We ran r²SCAN+U on MnFe7(PO4)8 (space group Pm) and found that its electron density of states mass is 4.7 m_e, its effective density of conduction states at 300 K is 2.6e+20 per cm³, its distance to the next conduction band of its spin is 0.62 eV, its distance to the conduction bottom of the other spin is 0.67 eV, its hole mass is 24 m_e and its hole density of states mass is 6.3 m_e.
When Ga27As25N2 (space group P1, #1) is calculated with r2SCAN, the electron density of states mass is 0.054 m_e, the effective density of conduction states at 300 K is 3.1e+17 per cm³, the distance to the next conduction band is 1.08 eV, the hole mass is 0.34 m_e, the hole density of states mass is 0.59 m_e and the effective density of valence states at 300 K is 1.1e+19 per cm³.
We ran r2SCAN on monoclinic SiP2O7 (space group P21/c) and found that its electron density of states mass is 0.52 m_e, its effective density of conduction states at 300 K is 9.5e+18 per cm³, its distance to the next conduction band is 0.56 eV, its hole mass is 5.2 m_e, its hole density of states mass is 8.1 m_e and its effective density of valence states at 300 K is 5.8e+20 per cm³.
When Ta2NiZn2O8 (space group C2/c, #15) is calculated with r²SCAN+U, the electron density of states mass is 2.1 m_e, the effective density of conduction states at 300 K is 7.7e+19 per cm³, the distance to the next conduction band of its spin is 0.14 eV, the distance to the conduction bottom of the other spin is 0.52 eV, the hole mass is 3.2 m_e and the hole density of states mass is 2.8 m_e.